DFT results

Within DFT (PBEsol), ZnCdRh4O8 (F-43m, #216) is found to have a calculated band gap of 0.7 eV.